DFT results

Calculations on GeV4Te8 in F-43m with r²SCAN yield a mean atomic volume of 27.0 Å3/atom.

With HSE, we obtain for CaFePH in P4/nmm a calculated bandgap of 0.69 eV.

Calculations on the BiPd2O4 (001) surface in P-1 with r²SCAN yield a surface energy of 1.10 J m⁻².

Calculations on Ti3O5 in C2/m with r2SCAN+U yield a net spin moment of 0.00 μ_B/atom.

Calculations on NaBa3IrO6 in R-3c with r²SCAN yield a ρ_calc of 6.80 g/cc, an energy relative to competing phases of -66 meV/atom and an E_coh of 5.10 eV/atom.

With r²SCAN, we obtain for interstitial He in HfZr5N4 in C2/m a He–host binding energy for a single guest atom of -2.40 eV, a relaxation volume of one He interstitial of 4.4 Å³ and a change in total magnetic moment of the cell on adding one He atom of 0.00 Bohr magnetons.

With r²SCAN, we obtain for the (001) surface of MgGa2S4 in Imma a VBM depth below vacuum of 6.93 eV.

With HSE, we obtain for CdSnGeAsP in P1 a calculated minimum vertical gap between the valence and conduction bands of 0.88 eV and a calculated fundamental gap including spin–orbit effects of 0.00 eV.

With r²SCAN, we obtain for the Co2AlSi (110) surface in Fm-3m a surface energy of 1.95 J m⁻².

Calculations on ThFeAsN in P4/nmm with BEEF-vdW yield a max. atomic moment of 2.36 Bohr magnetons, a magnetization of 0.00 T, an absolute value of the spin polarization at EF of 0.00 % and a magnetic energy difference ΔE = E_other − EFM (lowest-energy other order) of -202 meV per magnetic atom.

Calculations on TmFe3Si2 in Pmmn with r²SCAN yield an average formation energy E_f for a vacancy set of 1.67 eV.

Calculations on Au2Ga2TeS3 in C2 with r²SCAN yield a net spin moment of 0.00 μ_B/atom.

Calculations on LiInGeO4 in Pnma with r²SCAN yield a heat of formation of -1.98 eV/atom.

With the study of doping limits (r2SCAN+rVV10, against HSE06's band edges), we obtain for Au2SnF8 in P-1 an n-type Fermi-level pinning position below the conduction band edge of 0.14 eV.

With BEEF-vdW, on RPBE's structures, we obtain for the Sc4Sb3 (100) surface in I-43d an energy of adsorption Ead of oxygen at the BEEF-vdW level of -3.87 eV.

Calculations on Vac(Te) (q = 0) in Sc2GaTe in Cmcm (Te-rich) with r²SCAN yield an E_f of 3.63 eV.

With r2SCAN+rVV10, we obtain for Mg(i) in CdZn4Te4Se in Imm2 a change in total magnetic moment of the cell on adding one Mg atom of 0.00 Bohr magnetons.

Calculations on wurtzite ZnSe with r2SCANh yield a calculated minimum vertical gap between the valence and conduction bands of 2.52 eV, a ρ_calc of 5.27 g/cc and an energy relative to competing phases of -549 meV/atom. In experiments on ZnSe (P63mc), the band gap is 2.8 eV (wurtzite) and the density is 5.26 g/cm³ (wurtzite, 300 K).

With r²SCAN, we obtain for In2AlAs3 in I-4m2 an elastic shear modulus of 33 GPa and an E of 85 GPa.

With HSE, we obtain for Li2Sn(OH)6 in P21/c a net spin moment of 0.00 μ_B/atom.

Calculations on the (001) surface of YFeAl5 in P4/mmm with r²SCAN yield a surface energy of 1.30 J m⁻².

Calculations on NaCuZrSe3 in Pnma with r²SCAN yield an elongation of the Wulff shape of 1.17, a flatness of the minimum-surface-energy crystal shape of 1.63, an area fraction of the dominant facet family in the Wulff shape of 32 %, a Wulff-averaged surface energy of 0.393 J m⁻², an E_f of a 5 nm nanoparticle of -1.177 eV/atom and a sphericity (Wulff construction) of 0.89.

Calculations on beta-Y5Mg24 with r²SCAN yield a ρ_calc of 2.41 g/cc, an energy relative to competing phases of 10 meV/atom, an E_coh of 2.19 eV/atom and a DOS at EF of 0.62 per eV per atom.

Calculations on Zr4CoAg in P4/mmm with r²SCAN yield an incompressibility of 111 GPa.

With r²SCAN, we obtain for the Ti2ZnGa3 (010) surface in Cmmm an electron work function of 4.19 eV.

With r2SCANh, we obtain for Ba7BeSn12O32 in Cm a calculated fundamental gap including spin–orbit effects of 3.39 eV, a ρ_calc of 5.82 g/cc and an energy relative to competing phases of 85 meV/atom.

With r²SCAN, we obtain for MgV2O4 in I41/amd a magnetization of 0.00 T and a magnetic energy difference ΔE = E_other − EFM (lowest-energy other order) of -33 meV per magnetic atom.

With HSEsol, we obtain for BeZnGe2Sb4 in I-42m a ρ_calc of 5.63 g/cc and an energy relative to competing phases of 27 meV/atom.

With GGA-PBEsol, we obtain for Fe5Pd7 in P4/mmm an incompressibility of 197 GPa.

With r2SCAN+rVV10, we obtain for Bi2Cd3Al2Te3 in R3m a calculated bandgap of 0.45 eV.

With HSE, we obtain for Cd4SiS6 in Cc a heat of formation of -0.77 eV/atom.

Calculations on the Co14Pd (210) surface in P42/mnm with r²SCAN yield a surface energy of 2.20 J m⁻².